Computed values

[hybrid DFT (HSE06)] Mg3CdTe4 (P-43m, cubic), Sn(Te) center, ordered alloy (remark: a further charge may be stable): highest stable defect charge state = 4 e, lowest value of q among the stable charge states = -2 e
[hybrid DFT (HSE06)] cubic La2O3 (Ia-3), Hf on La's site, on the 8a site with 6 O neighbours at a mean 2.45 Å (remark: a lower state may be missing; this method missed its lab check): highest stable defect charge state = 1 e
[hybrid DFT (HSE06)] luzonite-type Ga3AlAs4, Ta(i) center, ordered alloy (remark: a lower state may be missing; this method missed its lab check): highest stable defect charge state = 2 e, lowest value of q among the stable charge states = 0.00 e
[hybrid DFT (HSE06)] cristobalite-like GeSe2 (I-42d, tetragonal), Sr(Ge) center (remark: a further charge may be stable): highest stable defect charge state = 2 e, lowest value of q among the stable charge states = -2 e